At the PBEsol level, GaAlSb2 (R3m) (remark: without LO-TO splitting) shows a top zone-centre optical mode of 317 cm-1.
At the LDA (VWN) level, CaMgMn2Bi4 (Pmm2, orthorhombic) (at 6 GPa) shows a near-Fermi-level density of states (DOS, window half-width ≈ 0.2 eV) of 0.556 states/eV per atom and a largest local magnetic moment (spin contribution) of 3.135 Bohr magnetons.